{"formula": "Li2ZnSi3", "sg": "P3m1", "case": "(11-20) surface, 6.1 Å film", "xc": "PBE", "surface energy [J/m2]": 0.8}
{"formula": "InGaBi2", "sg": "P42/nmc", "case": "(001) facet, 19.7 Å thick", "xc": "PBE", "surface energy [J/m2]": 0.2}
{"formula": "HfGeO4", "sg": "P2/c", "case": "(001) facet, 7.4 Å thick", "xc": "PET-MAD-S 1.6 (machine-learned potential)", "surface energy [J/m2]": 1.2}
{"formula": "TiNiSi4", "sg": "R-3m", "case": "(11-20) facet, 5.5 Å thick", "xc": "PBE", "surface energy [J/m2]": 1.5}
{"formula": "W2MoSi6", "sg": "C2/m", "case": "(100) facet, 7.8 Å thick", "xc": "CHGNet 0.3.0 (machine-learned potential)", "surface energy [J/m2]": 0.6}
{"formula": "InAlBi2", "sg": "Amm2", "case": "(010) facet, 9.1 Å thick", "xc": "MACE-MPA-0 (machine-learned potential)", "surface energy [J/m2]": 0.3}
{"formula": "RuPtGeSi", "sg": "P21", "case": "(001) surface, 4.9 Å film", "xc": "r2SCAN", "surface energy [J/m2]": 1.6}
{"formula": "PdNiGe2", "sg": "Pmn21", "case": "(100) surface, 5.3 Å film", "xc": "PBEsol", "remark": "doubtful: it includes the strain energy of another functional's geometry", "surface energy [J/m2]": 1.3}
{"formula": "Ru2CoNi", "sg": "Pmmm", "case": "(110) facet, 8.4 Å thick", "xc": "PBE", "remark": "doubtful: it includes the strain energy of another functional's geometry", "surface energy [J/m2]": 2.3}
{"formula": "LaY", "sg": "P3m1", "case": "(11-20) facet, 5.5 Å thick", "xc": "vdW-DF2", "remark": "doubtful: it includes the strain energy of another functional's geometry", "surface energy [J/m2]": 1.0}
{"formula": "HfTiSe4", "sg": "I41/amd", "case": "(110) facet, 6.2 Å thick", "xc": "PET-MAD-S 1.6 (machine-learned potential)", "surface energy [J/m2]": 0.3}
{"formula": "TaNbC2", "sg": "R-3m", "case": "(11-20) facet, 7.9 Å thick", "xc": "r2SCAN", "surface energy [J/m2]": 3.4}
{"formula": "CdHgSeTe", "sg": "R3m", "case": "(11-20) facet, 4.5 Å thick", "xc": "RPBE", "remark": "doubtful: it includes the strain energy of another functional's geometry", "surface energy [J/m2]": 0.1}
{"formula": "Co2Pd", "sg": "P-3m1", "case": "(11-20) surface, 6.4 Å film", "xc": "LDA", "surface energy [J/m2]": 2.5}
{"formula": "CuO", "sg": "P42/mmc", "case": "(101) facet, 10.0 Å thick", "xc": "PBE", "remark": "doubtful: it includes the strain energy of another functional's geometry", "surface energy [J/m2]": 0.5}
{"formula": "Os", "sg": "P63/mmc", "case": "(10-10) surface, 11.9 Å film", "xc": "PBE", "surface energy [J/m2]": 3.4}